We ran r2SCAN+rVV10 on the reaction Ti(NMe2)4 → Ti(NMe2)3* + NMe2* (Ti(NMe2)4 = tetrakis(dimethylamido)titanium) on bare Ru(0001) (1.01 nm² cell) (remark: not checked against measurements) and found that its reaction energy to the adsorbed products, relative to the separated reactants is -3.32 eV.

When the decomposition of surface-bound Mo(CH<sub>3</sub>C(CH<sub>2</sub>)(CH<sub>3</sub>)N)((CH<sub>3</sub>)<sub>3</sub>CN) to adsorbed Mo((CH<sub>3</sub>)<sub>3</sub>CN) and CH<sub>3</sub>C(CH<sub>2</sub>)(CH<sub>3</sub>)N fragments on the molybdenum (111) surface is calculated with RPBE//rev-vdW-DF2 (remark: this method puts whole depositions too far uphill), the reaction energy E<sub>rxn</sub>, non-interacting separate adsorbates is 0.78 eV.